Calculated properties

α-cristobalite SiO2(101) slab bearing 4.9 single silanols (≡Si-OH) per square nanometer of surface, band of the Si-O stretch of OH bonded to Hf and Si (one mode per cell) at the reacting site before the step O-HfBr3* + NH3 → O-HfBr2(NH2)* + HBr (earlier: HfBr4 binds at O-H and loses Br as HBr), 1.6 nm² cell / HSE06-D3(BJ) (remark: not checked against measurements; less sure, as it couples to atoms that were held) / infrared intensity (per cell, field normal to the surface) 44 km/mol